r2SCAN gives ordered IrGa₀.₅Al₀.₅ (space group Fm3̄m) a spin polarization P of the electric current (P < 0 for minority spin) of 0.00 %, a minimum plasma frequency over all directions of 4.59 eV, a maximum plasma frequency over all directions of 4.59 eV, a ρλ product of 20.7 10⁻¹⁶ Ω m², a ρλ along the best axis of 20.7 10⁻¹⁶ Ω m² and a product of bulk resistivity and mean free path along the least favourable axis of 20.7 10⁻¹⁶ Ω m².
r2SCAN+rVV10 predicts that As4SeS2 (space group Pnma) has a formation energy from the elements of -0.11 eV per atom.